DFT results

compound, case, functional, remark, adsorption energy E_ads of the reactant (negative = exothermic) [eV], net energy change from isolated reactants to isolated products [eV], "energy of reaction with all products still adsorbed, relative to the isolated reactants [eV]"
(101)-oriented alpha-cristobalite SiO2 with a silanol number of 4.9 OH/nm2 (all single silanols), "reaction O-SiH(NMe2)2* + NH3 → O-Si(NH2)(NMe2)2* + H2 (co-reactant's ligand exchange; following O-H* + SiH(NMe2)3 → O-SiH(NMe2)2* + HNMe2; the grafted Si is bonded to one O of the surface), simulation box cross-sectional area: 1.63 nm2", HSE06-D3(BJ)//r2SCAN+rVV10 with a ωB97M-V cluster correction, not checked against measurements, -0.64, -0.59, -0.20